Task: estimate the DD-PBE0 result for interstitial hydrogen in amorphous indium gallium zinc oxide (In:Ga:Zn = 2:2:1) (remark: a learned potential made the glass; the activation energy is too high, to judge by measurements).
Answer: standard deviation over samples of the long-range migration barrier from the deepest site (charge +1) 0.16 eV

Q: What does r2SCAN give for O-vacancy defect in a-In-Ga-Zn-O of metal composition In:Ga:Zn = 3:2:1 (atomic) (remark: a learned potential made the glass; not checked against measurements)?
A: The standard deviation over samples of the long-range migration barrier from the deepest site (charge +2) is 0.17 eV.

Q: What does HSE06 (relaxed in HSE06) give for interstitial H in amorphous In-Ge oxide (In:Ge = 5:1) (remark: a learned potential made the glass; the activation energy is too high, to judge by measurements on In-Ga-Zn oxides)?
A: The standard deviation over samples of the long-range migration barrier from the deepest site (charge +1) is 0.16 eV.

Q: What does HISS give for H interstitial defect in a low-density amorphous InGaZnO4 network (5.24 g cm⁻³) (remark: a learned potential made the glass; the activation energy is too high, to judge by measurements)?
A: The standard deviation over samples of the long-range migration barrier from the deepest site (charge +1) is 0.16 eV.

Task: estimate the DD-PBE0 result for an O vacancy in amorphous In-Ga-Zn oxide (In:Ga:Zn = 2:1:1) (remark: a learned potential made the glass; not checked against measurements).
Answer: standard deviation over samples of the long-range migration barrier from the deepest site (charge +2) 0.18 eV

Task: estimate the HISS result for O-vacancy defect in a-In-Ga-Zn-O of metal composition In:Ga:Zn = 4:1:1 (atomic) (remark: a learned potential made the glass; not checked against measurements).
Answer: standard deviation over samples of the long-range migration barrier from the deepest site (charge +2) 0.21 eV